Y on Zr's site in amorphous Cu50Zr50, mean over sites / RPBE on r2SCAN geometries (remark: not checked against measurements; a learned potential made the glass; only 1 site gave a value) / formation energy of the substitutional atom, bulk Y and Zr references: 0.13 eV